GGA-PBE gives W3Mo2 (space group C2/m) a DOS within ~0.2 eV of E_F of 0.521 states/eV per atom.

GGA-PBEsol gives monoclinic Zr₄Hf₃N₇ (space group C2/m, monoclinic) (under biaxial strain of +3% in the (001) plane) a DOS within ~0.4 eV of E_F of 0.305 states/eV per atom, a strain energy of 31.12 meV/atom and a mean in-plane stress (negative in compression) of 14.01 GPa.